First-principles data

At the GGA-PBEsol level, gallium-doped wurtzite Zn0.67Mg0.33O (8.33% of the cation sites) with 4.17% compensating cation vacancies (unstressed single-domain crystal, disorder represented by a single Zn26Mg16Ga4O48 quasirandom cell) (remark: not checked against measurements) shows an elastic constant C11 of 184 GPa, an elastic constant C12 of 106 GPa, an elastic constant C13 of 94 GPa, an elastic constant C33 of 144 GPa and an elastic constant C44 of 38 GPa.
At the r²SCAN level, GaSb (F-43m) with Se on 1.56% of the Sb sites (2.7×10²⁰ cm⁻³) (periodic array of neutral dopants, at the undoped r2SCAN+rVV10 lattice, no spin-orbit coupling) (remark: not checked against measurements) shows a number of free electrons per dopant of 1.
At the r²SCAN level, an O atom (bonded to 2 Ga and 1 Zn; 3.13 Å from the defect) at interstitial H (charge -1; as H on metal; nearest metals Zn at 1.6 Å, Zn at 1.7 Å, Ga at 2.8 Å, Ga at 3.3 Å and Zn at 3.4 Å) in a-Ga-Zn-O (cation ratio Ga:Zn = 1:1) (remark: not checked against measurements; a learned potential made the glass; usually not the lowest form at this charge; includes a lasting rearrangement of the glass; without the cell's charged background, about 0.2 eV higher per unit of positive charge; with the core hole its sign may differ) shows an initial-state O 1s binding-energy shift (relative to its element's mean in the defect-free film) of -0.05 eV and an initial-state O 1s binding-energy shift (relative to the same atom without the defect) of -0.12 eV.
According to rev-vdW-DF2, BH2Cl(ads) on Rh(100) (remark: some starts fell apart, so it may be short-lived) has a shortest bond from adsorbate B to surface Rh of 2.11 Å, a shortest bond from adsorbate H to surface Rh of 1.69 Å, a shortest bond from adsorbate Cl to surface Rh of 2.46 Å, a longest B-H bond length within the adsorbate of 1.38 Å and a B-Cl bond length within the adsorbate of 2.01 Å.
According to r²SCAN, a Fe-on-Ge substitution (Fe_Ge) in argutite (GeO2) (minimum-energy configuration at every charge state) (remark: the supercell may bias an open shell's anisotropy; not checked against measurements) has a lowest principal value of the elastic dipole (positive if it expands the crystal) (charge 0) of -2.5 eV, a middle principal value of the elastic dipole (positive if it expands the crystal) (charge 0) of -2.5 eV and a highest principal value of the elastic dipole (positive if it expands the crystal) (charge 0) of -0.7 eV.
According to binary-encounter-Bethe (BEB) theory on G0W0 levels//ωB97X-D3(BJ), gaseous TiI3 (name: titanium triiodide) (remark: not checked against measurements) has a total electron-impact ionization cross section at 10 eV of 0.0883 Å², a total electron-impact ionization cross section at 12 eV of 2.16 Å², a total electron-impact ionization cross section at 15 eV of 6.33 Å², a total electron-impact ionization cross section at 20 eV of 11.4 Å², a total electron-impact ionization cross section at 30 eV of 17.0 Å² and a total electron-impact ionization cross section at 50 eV of 19.9 Å².
According to HSE06 on r2SCAN+rVV10 geometries, Ga-doped antipolar orthorhombic Pbca ZrO2 with 6.25% Ga on the cation sites and 1.56% charge-compensating O vacancies on the O sites (epitaxially strained to the (001) plane of the polar phase at +2% biaxial strain, in its own lowest-energy orientation, single Zr30Ga2O63 SQS) (remark: not checked against measurements) has a highest filled level relative to the polar Pca21 film's (aligned at the anions) of -0.01 eV and a lowest empty level relative to the polar Pca21 film's (aligned at the anions) of 0.13 eV.
At the PBEsol ΔSCF on r2SCAN+rVV10 geometries level, a C atom (bonded to 3 H and Si) of intact adsorbed SiMeCl3 on HfO2(-111) (monoclinic, hydroxylated, 2.3 terminal OH nm⁻² + 2.3 bridging OH nm⁻²) (adsorption density 0.76 nm⁻²) (remark: not checked against measurements; at best metastable, as a reacted form is lower) shows a core-level C 1s binding-energy shift (relative to C bonded to 3 H and Si in gaseous SiMeCl3) of -1.38 eV.
At the r2SCAN on r2SCAN+rVV10 geometries level, a free-standing (0001) film of 7 cation layers cut from wurtzite (P63mc) AlN (2×2 cell, with 3 × (OH⁻ added on the positive face and H⁺ added on the negative face), doped with 1 Ga for Al per 33 Å² cell, dopants in the outermost cation layer at the polarization's positive face) (remark: not checked against measurements; sensitive to the arrangement of H) shows a change on doping in the vacuum-level step (polarization's positive face minus polarization's negative face) of 0.02 eV.
At the rev-vdW-DF2 level, an isolated W adatom on the bare TiC(100) surface (remark: the same calculation in r2SCAN+rVV10 missed its lab check on metal adatoms) shows an adsorption energy from the free atom (negative if bound) of -5.611 eV.
At the r2SCAN+rVV10 level, a Br-on-Te substitution (Br_Te) in magnesium cadmium telluride Mg3CdTe4 (No. 215) (alloy with an ordered atomic arrangement) shows a unpaired electrons (charge +1) of 0.0, a unpaired electrons (charge 0) of 1 and a unpaired electrons (charge -1) of 0.0.
According to PBEsol ΔSCF on HSE06 geometries, a C atom (bonded to 4 Si at 1.84 to 1.89 Å; 1.9 Å from the defect's centre; 0.3 Å into the 4H-SiC from the interface) at a Si dangling bond (backed by three C) (charge 0; spin moment 1 μB; 0.3 Å into the 4H-SiC from the interface) in a stack of SiO2 on 4H-SiC(1-100) (remark: atoms' shifts narrowly missed their lab check; one small model of the interface) has an initial-state part of the C 1s shift (relative to the mean line inside the 4H-SiC without the defect) of 0.01 eV and a final-state (screening) part of the C 1s shift (relative to the mean line inside the 4H-SiC without the defect) of 0.17 eV.
According to r2SCAN+rVV10, a ferroelectric Pca2_1 Hf0.5Zr0.5O2(001) film sandwiched between Mo(110) electrodes under short-circuit conditions (8 cation planes thick, ordered alloy, bcc Mo strained to fit the film, abrupt single-domain model, polarization counted from cubic fluorite, with 1 O added for each outermost cation at its top interface, polarized away from the top interface) (remark: not checked against measurements) has an out-of-plane electric field in the film (negative if it opposes the polarization) of -2.4 MV/cm.
At the HSE06 ΔSCF on r2SCAN+rVV10 geometries level, an O atom (bonded to C; one of 3 alike) of intact adsorbed dicobalt hexacarbonyl tert-butylacetylene on bare α-Al2O3 (0001) substrate (adsorption density 0.73 nm⁻²) (remark: not checked against measurements; a bond of the surface opens; less sure, as electrons probably drifted into a level that the hole pulls down) shows a core-level O 1s binding-energy shift (relative to O bonded to C in gaseous CCTBA) of 0.13 eV.
At the HSE level, a Sc-on-Al substitution complexed with an Al monovacancy (Sc_Al–V_Al) in wurtzite AlN (charge -1, spin 1, about Cs symmetry, nucleus: Sc with 5 N at 1.96 to 2.73 Å, part of the defect, 4.32 Å from the atom with the most spin) (remark: transition-metal guests' couplings missed their lab check) shows an isotropic ⁴⁵Sc hyperfine coupling a of -1.63 MHz and an axial ⁴⁵Sc hyperfine coupling b (A∥ = a + 2b) of 0.59 MHz.
At the rev-vdW-DF2 level, the reaction CH3OH* → CH2OH* + H* on Ru(0001) precovered with 0.6 p-cymene per nm² (1.59 nm² cell, cymene: p-cymene) shows a C-H distance in the transition state (breaking bond) of 1.48 Å, a magnitude of the transition state's imaginary frequency (rigid slab) of 952 cm-1, a net Bader charge on the adsorbate in the transition state of -0.15 e and a zero-point correction to the forward barrier of -0.17 eV.